DFT results

In2S2ScSi in C2/c, 4 GPa
functional: revTPSS
density of states within about 0.4 eV of the Fermi level: 0.287 states/eV per atom

vanadium iron sulfide (VFe5S8) in Pm, 20 GPa
functional: HSEsol
density of states within about 0.4 eV of the Fermi level: 0.213 states/eV per atom

C3GePb8 in P3m1
functional: MS2
density of states within about 0.4 eV of the Fermi level: 0.423 states/eV per atom

Sc6Co3AsP2 in C2, at 10 GPa
functional: r2SCAN+SOC
density of states within about 0.4 eV of the Fermi level: 0.604 states/eV per atom